First-principles data

wurtzite ZnO(0001) thin film sandwiched between MoSi<sub>2</sub>(110) electrodes under short-circuit conditions, 8 cation planes, MoSi<sub>2</sub> (tetragonal) pseudomorphically strained to the film, idealized sharp single-domain stack by r2SCAN+rVV10 (remark: not checked against measurements) => mean cation–anion relative polar displacement along the plane normal in the bulk 0.63 Å